{"formula": "amorphous InGaZnO4 (cooled at 270 K/ps)", "case": "nearest metal to an H on metal at an O vacancy holding one H (charge -1; with two electrons trapped on metals)", "xc": "LAK ΔSCF on r2SCAN geometries", "remark": "not checked against measurements; a learned potential made the glass; without the cell's charged background, about 0.2 eV higher per unit of positive charge; most sites may ionize in a larger cell; most sites include a lasting rearrangement of the glass; most sites are probably less stable than at charge +1", "average Zn 2p binding energy shift for 7 sites occupied by Zn, with respect to the Zn average in the defect-free film [eV]": 0.24, "minimum Zn 2p core-level binding-energy shift over 7 Zn sites (relative to the Zn mean in the defect-free film) [eV]": 0.00, "XPS binding-energy shift of Zn 2p from the zinc average in the defect-free film (highest value among 7 sites where the probed atom is Zn) [eV]": 0.67}